First-principles data

germanium(110) with a rhodium ditelluride overlayer
functional: r²SCAN with HSE06 band edges
remark: this method failed its lab check
Schottky barrier height for electrons: 0.66 eV
Schottky barrier height for holes: -0.01 eV

boron phosphide (110) with a tungsten overlayer
functional: r²SCAN with HSE06 band edges
remark: this method failed a lab check: a barrier's change between two contacts on one III–V crystal; this method failed a lab check: a barrier's change between two nitrides or other such compounds on Si or Ge
Schottky barrier height for electrons: 1.17 eV
Schottky barrier height for holes: 0.78 eV

film of cubic LaZn(111) on rhombohedral NaRhO2(0001)
functional: r²SCAN+rVV10 with HSE06 band edges
remark: this method failed a lab check: a barrier's change between two metals on one substrate
Schottky barrier height for electrons: 0.32 eV
Schottky barrier height for holes: 2.93 eV

film of tetragonal yttrium disilicide (101) on triclinic HZO(110) [baddeleyite (110)]
functional: r²SCAN+rVV10 with HSE06 band edges
remark: this method failed a lab check: a barrier's change between two metals on one substrate
Schottky barrier height for electrons: 1.11 eV
Schottky barrier height for holes: 4.25 eV

interfacial Pt_Ti in TiSi(111)/Si(001), 1.12×10¹⁴ per cm²
functional: r²SCAN
remark: another sort of site lies lower; a nearly equal site gives another shift; an idealized interface; this method failed its lab check
Schottky barrier height for electrons, φ_Bn: 0.33 eV
Schottky barrier height to p-type material, φ_Bp: 0.45 eV

ScPt3 on Si(001)
functional: r²SCAN with HSE06 band edges
remark: this method failed its lab check
Schottky barrier height for electrons: 0.58 eV
Schottky barrier height for holes: 0.54 eV

Hf3Si2 on Cd2SeTe(110)
functional: r²SCAN with HSE06 band edges
remark: this method failed a lab check: a barrier's change between two contacts on one III–V crystal; this method failed a lab check: a barrier's change between two nitrides or other such compounds on Si or Ge
Schottky barrier height for electrons: -0.26 eV
Schottky barrier height for holes: 1.35 eV

3C-SiC(110) with a scandium diboride overlayer
functional: r²SCAN with HSE06 band edges
remark: this method failed its lab check
Schottky barrier height for electrons: 0.80 eV
Schottky barrier height for holes: 1.42 eV

HfSi2 on Si(110), with segregated Be
functional: r²SCAN with HSE06 band edges
remark: this method failed its lab check
Schottky barrier height for electrons: 0.53 eV
Schottky barrier height for holes: 0.59 eV

Pd(001) on LaGaO3(100) (orthorhombic perovskite structure)
functional: r²SCAN+rVV10 with HSE06 band edges
Schottky barrier height for electrons: 2.64 eV

H-terminated diamond(111) with a VNi2Ga overlayer
functional: r²SCAN with HSE06 band edges
remark: this method failed its lab check
Schottky barrier height for electrons: 4.81 eV
Schottky barrier height for holes: 0.49 eV

3C-SiC(110) with a VPt2 overlayer
functional: r²SCAN with HSE06 band edges
remark: this method failed its lab check
Schottky barrier height for electrons: 0.66 eV
Schottky barrier height for holes: 1.56 eV

gallium nitride (10-10) with a ZrMo2 overlayer
functional: r²SCAN with HSE06 band edges
remark: this method failed its lab check
Schottky barrier height for electrons: 0.82 eV
Schottky barrier height for holes: 2.34 eV

Pm-3m Fe4N(110) on P-43m Cu3NbSe4(110)
functional: r²SCAN+rVV10 with HSE06 band edges
remark: this method failed a lab check: a barrier's change between two metals on one substrate
Schottky barrier height for electrons: 0.67 eV
Schottky barrier height for holes: 1.48 eV

silicon channel with an amorphous Si0.7Ca0.3O1.7 dielectric
functional: r²SCAN with hybrid band edges
remark: a learned potential made the glass; this method failed its lab check
conduction band offset ΔE_c (positive if lower in Si): 2.419 eV
valence band offset ΔE_v (positive if lower in Si0.7Ca0.3O1.7): 4.687 eV

cadmium selenide (0001) with an iridium overlayer
functional: r²SCAN with HSE06 band edges
remark: this method failed a lab check: a barrier's change between two contacts on one III–V crystal; this method failed a lab check: a barrier's change between two nitrides or other such compounds on Si or Ge
Schottky barrier height for electrons: 0.11 eV
Schottky barrier height for holes: 1.30 eV

film of hexagonal carbon(0001) on tetragonal copper gallium telluride (110)
functional: r²SCAN+rVV10 with HSE06 band edges
remark: this method failed a lab check: a barrier's change between two metals on one substrate
Schottky barrier height for electrons: 0.59 eV
Schottky barrier height for holes: 0.60 eV

P63/mmc ZrNi3(10-10) on R-3m B(10-11)
functional: r²SCAN+rVV10 with HSE06 band edges
remark: this method failed a lab check: a barrier's change between two metals on one substrate
Schottky barrier height for electrons: 1.35 eV
Schottky barrier height for holes: 0.70 eV

CdZnTe2(110) with a Ru2B3 overlayer
functional: r²SCAN with HSE06 band edges
remark: this method failed its lab check
Schottky barrier height for electrons: 0.17 eV
Schottky barrier height for holes: 1.31 eV

lead(110)/single-layer tungsten diselenide
functional: r²SCAN+rVV10 with HSE06 band edges
remark: this method failed a lab check: a barrier's change between two contacts, against spectra
Schottky barrier height for electrons: 0.566 eV
Schottky barrier height for holes: 1.183 eV

amorphous Y0.8Ba0.2O1.4 on 4H-SiC
functional: r²SCAN with hybrid band edges
remark: a learned potential made the glass; this method failed a lab check: barrier for electrons
conduction band offset ΔE_c (positive if lower in 4H-SiC): -0.166 eV

film of orthorhombic Pd3S(001) on orthorhombic gold(III) oxide (110)
functional: r²SCAN+rVV10 with HSE06 band edges
remark: this method failed a lab check: a barrier's change between two metals on one substrate
Schottky barrier height for electrons: 1.38 eV
Schottky barrier height for holes: 1.12 eV

film of tetragonal Y2BiO2(001) on orthorhombic ruthenium diphosphide (101)
functional: r²SCAN+rVV10 with HSE06 band edges
remark: this method failed a lab check: a barrier's change between two metals on one substrate
Schottky barrier height for electrons: 0.45 eV
Schottky barrier height for holes: 0.60 eV

zirconium silicon telluride/single-layer MoSi2N4
functional: r²SCAN+rVV10 with HSE06 band edges
remark: this method failed a lab check: a barrier's change between two contacts, against spectra
Schottky barrier height for electrons: 1.234 eV
Schottky barrier height for holes: 1.143 eV

nickel disilicide (111)/single-layer titanium trisulfide
functional: r²SCAN+rVV10 with HSE06 band edges
remark: the sheet didn't stay whole; this method failed a lab check: a barrier's change between two contacts, against spectra
Schottky barrier height for electrons: 0.303 eV
Schottky barrier height for holes: 0.813 eV

aluminum phosphide (001) with a TaRu overlayer
functional: r²SCAN with HSE06 band edges
remark: this method failed its lab check
Schottky barrier height for electrons: 1.09 eV
Schottky barrier height for holes: 1.17 eV

PtSn2 on InGaP2(001)
functional: r²SCAN with HSE06 band edges
remark: this method failed its lab check
Schottky barrier height for electrons: 0.97 eV
Schottky barrier height for holes: 0.76 eV

film of orthorhombic Ti3B4(001) on cubic ScPtSb(110)
functional: r²SCAN+rVV10 with HSE06 band edges
remark: this method failed a lab check: a barrier's change between two metals on one substrate
Schottky barrier height for electrons: 0.78 eV
Schottky barrier height for holes: 0.00 eV

film of trigonal tantalum hemicarbide (01-11) on orthorhombic perovskite sodium magnesium fluoride (001)
functional: r²SCAN+rVV10 with HSE06 band edges
remark: this method failed a lab check: a barrier's change between two metals on one substrate
Schottky barrier height for electrons: 2.87 eV
Schottky barrier height for holes: 6.74 eV

platinum(001)/beryllium aluminate (100)
functional: r²SCAN+rVV10 with HSE06 band edges
Schottky barrier height for electrons: 5.55 eV

molybdenum(110)/polar orthorhombic hafnia-type hafnium oxide (210)
functional: r²SCAN+rVV10 with HSE06 band edges
Schottky barrier height for electrons: 2.22 eV

PdCu on AlAs(001)
functional: r²SCAN with HSE06 band edges
remark: this method failed its lab check
Schottky barrier height for electrons: 0.92 eV
Schottky barrier height for holes: 1.08 eV